ScCdPd4 in F-43m by r2SCAN meta-GGA => density of electronic states g(E) within roughly 0.2 eV on either side of the Fermi level 0.390 states/eV per atom
CoLi7 in I4/mmm by GGA-PBEsol => density of electronic states g(E) within roughly 0.2 eV on either side of the Fermi level 0.579 states/eV per atom, spin polarization near the Fermi level -30.70 %, G_Hill 8.06 GPa, VRH Young's modulus 21.21 GPa, C11 30.59 GPa, C12 10.09 GPa
La2CuSiAl6 in P4mm by HSE06 hybrid DFT (remark: doubtful) => density of electronic states g(E) within roughly 0.2 eV on either side of the Fermi level 0.429 states/eV per atom
YScZnAg in P4mm by r2SCAN meta-GGA => density of electronic states g(E) within roughly 0.2 eV on either side of the Fermi level 0.770 states/eV per atom, average electron speed at the Fermi level 3.258 10⁵ m/s, direction-averaged Drude plasma frequency 3.553 eV, Drude ħω_p (ab-plane component) 3.984 eV, unscreened plasma frequency along c 2.476 eV, direction-averaged resistivity scaling figure of merit (ρ_0λ) 15.40 10⁻¹⁶ Ω m²
Ti4ZnInN2 in P-6m2, uniaxial strain ∥ [1-100]: -3% by HSE06 hybrid DFT => density of electronic states g(E) within roughly 0.2 eV on either side of the Fermi level 0.355 states/eV per atom, E_strain 10.46 meV per atom, applied uniaxial stress (σ > 0 for tension) -7.645 GPa
MnAu5 in P-62m, at 3 GPa by r2SCAN meta-GGA => density of electronic states g(E) within roughly 0.2 eV on either side of the Fermi level 0.335 states/eV per atom, spin polarization near the Fermi level -20.51 %, highest spin magnetic moment among all atomic sites 4.402 μB
Cu2P in Fm-3m by HSEsol => density of electronic states g(E) within roughly 0.2 eV on either side of the Fermi level 0.308 states/eV per atom, average electron speed at the Fermi level 9.838 10⁵ m/s
La3Ag in P4/mmm, at the lattice parameters of La3Cu by r2SCAN+D4 => density of electronic states g(E) within roughly 0.2 eV on either side of the Fermi level 1.171 states/eV per atom, average electron speed at the Fermi level 3.679 10⁵ m/s
Sc3NiCu2 in Cmmm, -3% (001) biaxial strain by GGA-PBEsol => density of electronic states g(E) within roughly 0.2 eV on either side of the Fermi level 0.684 states/eV per atom, average in-plane normal stress (+ tensile, − compressive) -4.721 GPa
Pd3Pt in I4/mmm by DFT-LDA => density of electronic states g(E) within roughly 0.2 eV on either side of the Fermi level 1.971 states/eV per atom, average electron speed at the Fermi level 2.789 10⁵ m/s
CuAl in Pmmm, on the lattice of PtAl by HSE03 => density of electronic states g(E) within roughly 0.2 eV on either side of the Fermi level 0.340 states/eV per atom
TiTaIn2 in P4/mmm by r2SCAN meta-GGA => density of electronic states g(E) within roughly 0.2 eV on either side of the Fermi level 0.560 states/eV per atom
TaHfV2N4 in Pmm2, at the lattice parameters of TaNbV2N4 by GGA-PBEsol => density of electronic states g(E) within roughly 0.2 eV on either side of the Fermi level 0.510 states/eV per atom
L12 MnNi3 in Pm-3m, uniaxial strain ∥ [110]: +2% by TPSS => density of electronic states g(E) within roughly 0.2 eV on either side of the Fermi level 0.830 states/eV per atom, average electron speed at the Fermi level 3.027 10⁵ m/s, spin polarization near the Fermi level 1.36 %, highest spin magnetic moment among all atomic sites 3.353 μB; vs experiment: unstrained MnNi3 (Pm-3m): ordered moment 3.2 μB (for Mn, ordered alloy)
Ta2MoPt in Fm-3m by TM => density of electronic states g(E) within roughly 0.2 eV on either side of the Fermi level 1.021 states/eV per atom, average electron speed at the Fermi level 3.761 10⁵ m/s
SrErAu2Ga2 in P-3m1 by r2SCAN meta-GGA => density of electronic states g(E) within roughly 0.2 eV on either side of the Fermi level 0.699 states/eV per atom, spin polarization near the Fermi level -33.38 %, highest spin magnetic moment among all atomic sites 2.895 μB
C49 TiSi2 by DFT-LDA => density of electronic states g(E) within roughly 0.2 eV on either side of the Fermi level 0.267 states/eV per atom
VTi3C2Si2 in Pmm2 by SOGGA => density of electronic states g(E) within roughly 0.2 eV on either side of the Fermi level 0.631 states/eV per atom
LaScNi2Al4 in Amm2 by HISS+SOC => density of electronic states g(E) within roughly 0.2 eV on either side of the Fermi level 0.448 states/eV per atom
CuAsS in P-3m1, -1.6% biaxial strain in the (10-10) plane by r2SCAN+SOC => density of electronic states g(E) within roughly 0.2 eV on either side of the Fermi level 0.251 states/eV per atom, E_strain 3.319 meV per atom, average in-plane normal stress (+ tensile, − compressive) -1.886 GPa
Sc2HfAg in P4/mmm by DFT-LDA (remark: doubtful) => density of electronic states g(E) within roughly 0.2 eV on either side of the Fermi level 1.102 states/eV per atom, average electron speed at the Fermi level 2.652 10⁵ m/s
Ti2GaN in R-3m, at 20 GPa by rev-vdW-DF2 => density of electronic states g(E) within roughly 0.2 eV on either side of the Fermi level 0.348 states/eV per atom, average electron speed at the Fermi level 3.800 10⁵ m/s
HfZrMoRh in P4mm, 3 GPa by r2SCAN+SOC => density of electronic states g(E) within roughly 0.2 eV on either side of the Fermi level 0.769 states/eV per atom, average electron speed at the Fermi level 3.450 10⁵ m/s
YCu4Si2 in I4/mmm by HSE06 hybrid DFT => density of electronic states g(E) within roughly 0.2 eV on either side of the Fermi level 0.269 states/eV per atom
CrB-type VB in Cmcm, [010] axis strained by -2.4%, remaining dimensions unchanged by MN12-L => density of electronic states g(E) within roughly 0.2 eV on either side of the Fermi level 0.265 states/eV per atom, average electron speed at the Fermi level 4.073 10⁵ m/s
LaAgTe in P4/nmm by PBEsol+D3(BJ) => density of electronic states g(E) within roughly 0.2 eV on either side of the Fermi level 0.255 states/eV per atom
PdAl6Ge2 in P-62m by DFT-LDA => density of electronic states g(E) within roughly 0.2 eV on either side of the Fermi level 0.303 states/eV per atom
Zr2CO in R-3m by HSE06 hybrid DFT => density of electronic states g(E) within roughly 0.2 eV on either side of the Fermi level 0.232 states/eV per atom, average electron speed at the Fermi level 7.482 10⁵ m/s, G_Hill 121.8 GPa, VRH Young's modulus 306.9 GPa, C11 388.9 GPa, C12 146.3 GPa
YAl2 in P6/mmm by HSE06 hybrid DFT => density of electronic states g(E) within roughly 0.2 eV on either side of the Fermi level 0.337 states/eV per atom, average electron speed at the Fermi level 6.994 10⁵ m/s
CoAl4 in I4/mmm, +1.12% shear strain between [110] and [001] by optB88-vdW => density of electronic states g(E) within roughly 0.2 eV on either side of the Fermi level 0.422 states/eV per atom
Zn3Si in Cmmm, at the lattice parameters of Cu3Si by r2SCAN+SOC => density of electronic states g(E) within roughly 0.2 eV on either side of the Fermi level 0.246 states/eV per atom
PdAuAgIn in P4_2/mmc by HSE06 hybrid DFT (remark: doubtful: the k-mesh, or the interpolation on it, may be too coarse) => density of electronic states g(E) within roughly 0.2 eV on either side of the Fermi level 0.402 states/eV per atom